DFT results

We ran DFT-PBEsol on tetragonal FPSnZn (P4/mmm) and found that its ΔH<sub>f</sub> is -0.71 eV/atom.